{"compound": "Mo1 Nb1 S4", "system": "sheet, +2% biaxial strain in its plane", "method": "SevenNet-l3i5 (machine-learned potential)", "strain energy [meV per atom]": 10.72, "average in-plane stress (tensile positive) [N/m]": 2.701}
{"compound": "Ba2 Mn1 O6 Ta1", "space_group": "I4/mmm, no. 139", "method": "r2SCAN", "magnetic moment per atom [μB/atom]": 0.0}
{"compound": "ordered Sc0.75Ga0.25N", "space_group": "P-6m2, no. 187", "method": "LDA", "ΔE_f [eV/atom]": -1.8}
{"compound": "Sr2GaNbO6", "space_group": "I4/m", "method": "r2SCAN", "average volume per atom [Å3/atom]": 12}
{"compound": "Au5 Ta1", "space_group": "P4/mmm, no. 123", "method": "TM", "ΔE_f [eV/atom]": 0.0}
{"compound": "C1 Si1 Ti1 V1", "space_group": "P-3m1, no. 164", "system": "-1.6% uniaxial strain along [0001]", "method": "AM05", "density of electronic states g(E) within roughly 0.2 eV on either side of the Fermi level [states/eV per atom]": 0.419, "strain energy [meV per atom]": 2.637, "applied uniaxial stress (σ > 0 for tension) [GPa]": -4.609}
{"compound": "FeCo8", "space_group": "I4/mmm", "system": "+1% uniaxial strain along [110]", "method": "PBEsol", "⟨ε_⊥⟩ [%]": -0.359}
{"compound": "Hg1 K4 P2", "space_group": "R-3m, no. 166", "system": "+1% biaxial strain in the (11-20) plane", "method": "PBEsol", "strain energy [meV per atom]": 0.821, "mean biaxial stress (tension positive) [GPa]": 0.393}
{"compound": "Nb1 Ni2 Si1", "space_group": "Fm-3m, no. 225", "method": "HSE06", "average volume per atom [Å3/atom]": 13}
{"compound": "Mg6Te5Se", "space_group": "C2/m", "system": "-3.6% uniaxial strain along [010], other dimensions held", "method": "HSE06", "theoretical minimum direct energy gap [eV]": 1.373, "hole conductivity effective mass (directional harmonic mean) [m₀]": 0.325, "strain energy [meV per atom]": 11.01, "applied uniaxial stress (σ > 0 for tension) [GPa]": -4.042}
{"compound": "FrCrF6", "space_group": "R-3m", "system": "spins alternating (10-10) planes", "method": "r2SCAN", "remark": "doubtful: the average over energy may be far from the value at the Fermi level itself, and can even change the other way", "density of electronic states g(E) within roughly 0.4 eV on either side of the Fermi level [states/eV per atom]": 0.524}
{"compound": "Ge1 K2 Mg1 S4", "space_group": "I-42m, no. 121", "method": "TASK", "remark": "doubtful", "hole conductivity effective mass (directional harmonic mean) [m₀]": 1.123}
{"compound": "O8 Pd4 Sr1", "space_group": "R-3m, no. 166", "system": "-3% biaxial strain in the (0001) plane", "method": "PBEsol", "strain energy [meV per atom]": 17.12, "mean biaxial stress (tension positive) [GPa]": -6.267}
{"compound": "C6H6N4O2", "space_group": "P-1, no. 2", "method": "rVV10", "remark": "doubtful: the cell isn't fully relaxed", "theoretical bandgap energy [eV]": 2.3}
{"compound": "As1 Au1 Cu1 K4 P1", "space_group": "Cm, no. 8", "method": "PBEsol", "effective mass of electrons [m₀]": 0.34}
{"compound": "Ag2 Ba1 Cu2 Eu1 Ge4", "space_group": "C222, no. 21", "system": "+2% uniaxial strain along [001]", "method": "CHGNet 0.3.0 (machine-learned potential)", "strain energy [meV per atom]": 0.467, "applied uniaxial stress (σ > 0 for tension) [GPa]": 0.358}